We ran LDA on BaSrRu2O6 (space group P63/mmc) (remark: doubtful: it includes the strain energy of another functional's geometry) and found that its mixing energy relative to BaRuO3 and SrRuO3 in the P63/mmc structure is -2.715 meV atom⁻¹.